Simulation summary

crystal, system, theory, remark, result
"MoO(OH)Cl2/MoSi2(110) (tetragonal phase, Mo/Si-terminated)", -, rev-vdW-DF2, -, net Bader charge of the adsorbate -1.32 e; ΔΦ upon adsorption (1 adsorbate per 1.25 nm²) 0.25 eV; ω_max of the adsorbate (harmonic) 3669 cm^-1
reaction 1/2 [Cu(Me-amd)]2(g) + 1/2 chd(g) → Cu(s) + HMe-amd(g) + 1/2 C6H6(g), "HMe-amd: N,N'-dimethylacetamidine, Me-amd: N,N'-dimethylacetamidinate, chd: 1,3-cyclohexadiene", rev-vdW-DF2, "this method missed its lab check, putting depositions too far uphill", "ΔE_elec of reaction -0.79 eV; Gibbs reaction energy at 200 °C, all gases at 1 bar each -1.22 eV; Gibbs reaction energy at 300 °C, all gases at 1 bar each -1.31 eV; Gibbs reaction energy at 400 °C, all gases at 1 bar each -1.40 eV"
F-terminated Si(100)-(2×1) (one F per dimer atom), "surface Si atom (bonded to 3 Si, and to O of the adsorbate; 1.5 Å below the adsorbate-free surface's top heavy atom) beside reacted Si(OEt)4 (split into C6H15FO3Si (with F from the slab, with no bond to the surface) and C2H5O (on Si)), coverage 0.85 per nm²", PBEsol ΔSCF on r²SCAN+rVV10 geometries, "its lab check passed, but had no case like this; other products may be lower", binding energy E_b of the silicon 2p3/2 level with respect to the vacuum level of the surface without adsorbates (calibrated to one measured line) 106.19 eV; Si 2p3/2 binding energy shift relative to the substrate peak 0.56 eV
α-cristobalite SiO2(101) with 4.9 single silanols per nm², "band of the antisymmetric Si-O stretch of O bonded to two Si (one mode per cell) at the reacting site before the step O-SiMe3* + Sn(NMe2)4 → O-Sn(NMe2)3* + SiMe3(NMe2) (earlier: SiMe3(NMe2) binds at O-H and loses NMe2 as HNMe2), 1.6 nm² cell", rev-vdW-DF2, such values missed their lab check in r2SCAN+rVV10, harmonic frequency 1042 cm^-1